Calculated properties

(112̄0)-oriented CdHgSeTe surface [R3m], 6.7-Å-thick slab / HSEsol / EA 3.93 eV